Compound	Space group	Case	Functional	Remark	Result
Na2HgSiSe4	I-42m	-	r2SCAN	-	harmonic average of the effective mass of holes over crystal directions 0.916 mₑ
orthorhombic FeNiSi8	Cmmm, #65	-	PBEsol	without LO-TO splitting	top zone-centre optical mode 469 cm⁻¹
monoclinic ordered PtSSe0.5Te0.5	Pm, #6	-	vdW-DF3-opt1	-	atomic volume 20 Å³/atom
rhombohedral AgCuF6	R-3, #148	(11-20) plane strained biaxially by +2.4%	HISS	-	maximum local spin moment 1.323 μ_B; E_strained − E_unstrained 4.839 meV/atom; mean in-plane stress (negative in compression) 2.461 GPa
rhombohedral ordered In0.8Al0.2As0.8Sb0.2	R3m, #160	-	MGGAC	-	electron effective mass m* 0.08 mₑ
CdZn2S2Se	C222	-	PBEsol	without LO-TO splitting	top zone-centre optical mode 311 cm⁻¹
Mg2HgZn3Te6	P3m1	-	PBEsol	-	compression modulus 43 GPa
V2Zn2C	R-3m	-	r2SCAN	-	bulk resistivity at room temperature 57 μΩ cm
wurtzite BeSe	P63mc	+3% biaxial strain in the (11-20) plane, other dimensions held	r2SCAN	-	E_strained − E_unstrained 18.21 meV/atom; mean in-plane stress (negative in compression) 5.372 GPa
cubic MnGa	P213, #198	under 5 GPa pressure	HSE06	-	atomic volume 15 Å³/atom
rhombohedral SnB2TiO6	R-3, #148	-	PBEsol	-	compression modulus 119 GPa
monoclinic BeMn3Se4	Cm, #8	-	PBEsol	-	net magnetic moment μ 0.0 μB/atom
tetragonal SrAuGa3	I4mm, #107	-	HSE06	-	atomic volume 21 Å³/atom
tetragonal LaCoZnGa2	I-4m2, #119	-	HSE06	-	lowest zone-center optical phonon frequency (negative if imaginary) 86.45 cm⁻¹
tetragonal CsAcF4	P4/mmm, #123	[001] axis strained uniaxially by +1%	r2SCAN	without LO-TO splitting	top zone-centre optical mode 348 cm⁻¹
orthorhombic BaCaCdSe3	Cmcm, #63	with the lattice vectors of BaCaCdS3	LDA	-	computed energy gap 1.7 eV
tetragonal HfAgZn4	P4/mmm, #123	-	HSE12	-	average DOS within approximately ±0.2 eV of the Fermi level 0.266 states/eV per atom
hexagonal LuSeF	P-6m2, #187	-	r2SCAN+D3(BJ)	-	low-frequency dielectric constant 17
K2CaSn2S4	C2/m	+2.4% biaxial strain in the (100) plane	HSE06	-	computed energy gap 1.6 eV
orthorhombic ordered CsLaZn0.5Cd0.5S3	Amm2, #38	-	r2SCAN+D4	-	average high-frequency dielectric constant 4.313; isotropically averaged refractive index n(λ → ∞) 2.077
trigonal MgZn2F6	P-31m, #162	-	r2SCAN	-	lattice parameter a 5.097 Å; lattice parameter c 4.435 Å; ρ 4.478 g/cc; average nearest-neighbor distance ⟨dNN⟩ 2.019 Å; min. F–1NN distance 2.016 Å; maximum distance from F to its first-shell neighbors 2.029 Å
rhombohedral PbBi2TiO6	R3, #146	-	r2SCAN	-	low-frequency dielectric constant 48
rhombohedral ordered In0.75Al0.25As	R3m, #160	[11-20] axis strained uniaxially by +0.8%	r2SCAN	without LO-TO splitting	top zone-centre optical mode 357 cm⁻¹
TiNi5	Cmmm	-	vdW-DF-cx	-	average DOS within approximately ±0.2 eV of the Fermi level 1.042 states/eV per atom
InAl5AsSb5	P3m1	at 6 GPa	HSE06	-	computed energy gap 1.5 eV
monoclinic Ag2LaYSe4	P2/m, #10	-	MGGAC	doubtful	electron effective mass m* 0.92 mₑ
cubic Gd3ScO	Pm-3m, #221	(001) plane strained biaxially by -2.4%	HSE06	not the ground state	average DOS within approximately ±0.2 eV of the Fermi level 0.522 states/eV per atom; spin polarisation in the vicinity of the Fermi level 13.23 %; maximum local spin moment 7.316 μ_B; E_strained − E_unstrained 9.292 meV/atom; mean in-plane stress (negative in compression) -2.680 GPa
tetragonal Cu8Ga	I4/mmm, #139	-	GFN1-xTB (tight binding)	without LO-TO splitting	top zone-centre optical mode 147 cm⁻¹
tetragonal Cu5ZnSe	P4/mmm, #123	-	AM05	-	average DOS within approximately ±0.2 eV of the Fermi level 0.352 states/eV per atom
Zr5V	C2/m	-	HSE06	-	formation enthalpy 0.2 eV per atom
rhombohedral ordered Ga0.5Al1.5PBi	R3m, #160	+1.5% biaxial (0001) strain at constant perpendicular cell length	SG4	-	lowest zone-center optical phonon frequency (negative if imaginary) 24.45 cm⁻¹
tetragonal Mn3Sn	P4mm, #99	-	PBEsol	-	lattice parameter a 3.822 Å; lattice parameter c 3.782 Å; ρ 8.523 g/cc; average nearest-neighbor distance ⟨dNN⟩ 2.596 Å